Calculated properties

interstitial H in a-InGaZnO4 at a reduced density of 5.24 g/cm³ (32 electron-trapping sites sampled, Fermi level at the CBM) was studied in HISS (remark: a learned potential made the glass), where its percentage of sites favoring the -1 charge state energetically equals 28 %.